gas-phase dissociation Si(vinyl)Cl2⁺ → SiCl2 + C2H3⁺ / ωB97M-V//ωB97X-D3(BJ) (remark: not checked against measurements) / reaction energy for dissociation at 0 K: 3.71 eV
amorphous InGaZnO4 (cooled at 270 K/ps), O atom (neighbours Ga at 1.92 Å (which has 4 O), In at 2.20 Å (4 O), In at 2.24 Å (5 O), In at 2.35 Å (6 O); 2.7 Å from the defect) at an O vacancy (charge +1; the missing O was bonded to 2 In and 2 Zn; nearest metals Zn at 1.9 Å, In at 2.2 Å, In at 2.3 Å, Zn at 2.5 Å and Zn at 3.2 Å) / HSE06 on r2SCAN geometries (remark: a learned potential made the glass; this form is never the stable one in HSE06) / s-projected atomic spin population (PAW sphere): 0.011 electrons / p component of the local spin magnetization in the PAW sphere: 0.034 electrons
Cl on S's site beside a vacancy of S across the layer in free-standing monolayer 2H-WS<sub>2</sub> / r2SCAN+rVV10 (remark: not checked against measurements) / binding energy of the complex for neutral defects (energy released on pairing): 0.62 eV
amorphous SiOCN (hydrogen content 11 at.%, cell composition Si<sub>40</sub>O<sub>40</sub>N<sub>18</sub>C<sub>10</sub>H<sub>14</sub>), reaction Si-N + H2O → Si-OH + H-N of one molecule with one Si-N bond, for a single 1.75 Å bond selected for a low-lying final state, target Si attached to 2 O and 2 N, leaving N 3-fold coordinated by Si at 125° and 126° to the bond / r2SCAN+rVV10 (remark: barely checked against measurements; the glass is a bond-switching model; probably about 0.2 eV too low, to judge by coupled cluster on molecules) / E(TS) − E(free molecule) − E(empty glass): 1.03 eV / E<sub>TS</sub> − E(lowest state of the molecule beside the bond): 1.71 eV